Sn2BaS5 (No. 56) was studied in r2SCAN and r2SCAN+rVV10, where its static dielectric constant equals 12.
CeH2CP2O6 (No. 12) was studied in r2SCAN+U, where its static dielectric constant equals 10.
Within r2SCAN+U and HSE06, BaMnSi3O9 (P-6c2) is found to have a static dielectric constant of 9.
BaBOF3 (No. 14) was studied in r2SCAN, where its static dielectric constant equals 9.
Within r2SCAN+U and HSE06, NbCrMnO6 (No. 102) is found to have a static dielectric constant of 24.
Within r2SCAN+U and HSE06, MoPO4F (No. 12) is found to have a static dielectric constant of 8.
Within r2SCAN and r2SCAN+rVV10, InMg2AgSe4 (No. 8) is found to have a static dielectric constant of 9.
antiperovskite Sr3SbN was studied in r2SCAN and r2SCAN+rVV10, where its static dielectric constant equals 27.
ordered Cd0.5Zn0.5S (No. 156) was studied in r2SCAN, where its static dielectric constant equals 9.
Within r2SCAN, lithium closo-decaborate (No. 181) is found to have a static dielectric constant of 4.
Within r2SCAN, K3SbO3 (No. 198) is found to have a static dielectric constant of 7.
K4BaSi3O9 (Ama2) was studied in r2SCAN, where its static dielectric constant equals 8.
Within r2SCAN, LaAuOSe (Cmme) is found to have a static dielectric constant of 18.
Mg2ZnN2 (C2/m) was studied in r2SCAN, where its static dielectric constant equals 11.
Sr2Zn(OH)6 (P21/c) was studied in r2SCAN, where its static dielectric constant equals 25.
Within r2SCAN, CuMg2AlSe4 (I-42m) is found to have a static dielectric constant of 8.